DFT results

Compound  Symmetry  System  Theory  Remark  Result
one Cu atom on a free-standing 1H-MoSe$_{2}$ sheet with a MoSe3 vacancy complex cut from the top side, three Se neighbours of the missing Mo being absent  -  -  RPBE on r2SCAN+rVV10 geometries  not checked against measurements; leaving the opening costs more  ΔE‡ for downward passage through the sheet, relative to the landing site on the upper face 0.05 eV; ΔE‡ for upward passage through the sheet, relative to the landing site on the lower face 0.00 eV
Nb  Im$\bar{3}$m, no. 229  unsupported 0.23-nm-thick nanosheet with (110) faces, made, 1 monolayer  RPBE on rescaled r2SCAN geometries  not checked against measurements  energy ΔE above the bulk crystalline phase (T = 0 K) 2.415 eV per atom; excess energy per unit nominal surface area at 0 K 2.45 J/m²
gas-phase dissociative ionization e⁻ + Mo(cod)(CO)2 → Mo(CO)2⁺ + cod + 2 e⁻  -  cod: 1,5-cyclooctadiene  ωB97M-V//ωB97X-D3(BJ)  not checked against measurements; far from the other functionals  minimum energy thermochemically required for the reaction at 0 K 9.48 eV
Ni2ZnGe  Fm-3m  r2SCAN structure  r2SCAN + Boltzmann transport with a constant relaxation time  this method missed its lab check on Hall coefficients for a constant mean free path  low-field Hall coefficient R$_{0}$ at T = 295 K 0.500 ×10⁻¹⁰ m³/C
zero-bias (short-circuit) capacitor with W(110) contacts on both faces of a P42/nmc ZrO$_{2}$(100) layer  -  8 cation planes thick, clamped to the polar phase's lattice, pseudocubic indices, fourfold axis in the plane along the polar phase's long axis, bcc W strained to fit the film, abrupt single-domain model  PBEsol with a finer k-mesh on r2SCAN+rVV10 geometries  the same calculation in HSE06 missed its lab check  electron barrier height averaged over both interfaces 0.70 eV; Φ$_{Bp}$ (mean of top and bottom interfaces) 3.35 eV
gas-phase ion-pair formation e⁻ + AlMe2(NCO) → AlMe2⁺ + NCO⁻ + e⁻  -  -  ωB97M-V//ωB97X-D3(BJ)  not checked against measurements  minimum energy thermochemically required for the reaction at 0 K 8.04 eV
surface reaction TaBr(ads) → Ta(ads) + Br(ads) on Al-terminated Al$_{3}$Ta(110)  -  -  rev-vdW-DF2  this method puts whole depositions too far uphill  reaction energy at infinite separation of the adsorbed species 0.70 eV
C15 Al$_{2}$Sc  Fd$\bar{3}$m, no. 227  -  TASK  not checked against measurements  product of bulk resistivity and electron mean free path, ρ₀λ, for constant mean free path 14.3 ×10⁻¹⁶ Ω m²